{"formula": "Ni2AlGeSi2", "sg": "R3m", "xc": "r²SCAN", "formation energy [eV per atom]": -0.40}
{"formula": "Li2Fe3Ni9BP6", "sg": "P-6", "xc": "r²SCAN", "formation energy [eV per atom]": -0.56}
{"formula": "RuTcBr2Cl4", "sg": "C2/m", "xc": "r2SCAN+rVV10", "formation energy [eV per atom]": -0.78}
{"formula": "La2ReO6", "sg": "I4/mmm", "xc": "PBE", "formation energy [eV per atom]": -2.63}
{"formula": "GdTiVB6", "sg": "Pmma", "xc": "PBE", "formation energy [eV per atom]": -0.80}
{"formula": "PbSiN2", "sg": "I-42d", "xc": "r²SCAN", "formation energy [eV per atom]": -0.43}
{"formula": "RbLuBr4", "sg": "P2/c", "xc": "PBE", "formation energy [eV per atom]": -1.82}
{"formula": "Li6Ca3Mg2O8", "sg": "R-3m", "xc": "r²SCAN", "formation energy [eV per atom]": -2.53}
{"formula": "MnRhIr2Si2", "sg": "Pm", "xc": "r²SCAN", "formation energy [eV per atom]": -0.69}
{"formula": "Cs3Br2Cl", "sg": "Immm", "xc": "PBE", "formation energy [eV per atom]": -1.87}
{"formula": "Gd2Co2Ru3Ga9", "sg": "I4/mmm", "xc": "r²SCAN", "formation energy [eV per atom]": -0.42}
{"formula": "BaPd2Ga", "sg": "P63/mmc", "xc": "r2SCAN+rVV10", "formation energy [eV per atom]": -0.69}